Computed values

Task: estimate the r²SCAN ΔSCF on r²SCAN+rVV10 geometries result for a surface Mo atom (bonded to H and 10 Mo, and to B of the adsorbate; level with the adsorbate-free surface's top heavy atom; one of 3 alike) beside intact adsorbed BH3 on bare Mo(110) surface (0.89 nm⁻² coverage) (remark: its lab check passed, but had no case like this).
Answer: Mo 3d5/2 binding energy (referenced to the Fermi level, calibrated to one measured line) 227.75 eV, Mo 3d5/2 BE shift from the substrate signal -0.15 eV, initial-state contribution to the substrate-referenced molybdenum 3d5/2 binding-energy shift -0.04 eV and final-state (screening) contribution to the Mo 3d5/2 binding energy shift from the substrate line -0.11 eV